Simulation summary

r2SCAN on r2SCAN+rVV10 geometries run on OH-terminated α-cristobalite SiO2(101) bearing 4.9 single Si–OH groups per square nanometer, Ru atom (in HORu; bonded to O, and to 2 O of the surface) of the adsorbed product of the step O-Ru(EtCp)* + H2O + H2O → O-Ru(OH)* + EtCpH + H2O (earlier: Ru(EtCp)(dmpd) binds at O-H and loses dmpd as Hdmpd; dmpd = 2,4-dimethylpentadienyl), θ = 0.61 nm⁻² (remark: the product may have lower forms) finished: Bader charge of Ru (ground state) = 1.15 e, local spin moment of Ru (ground state) = 3.28 μB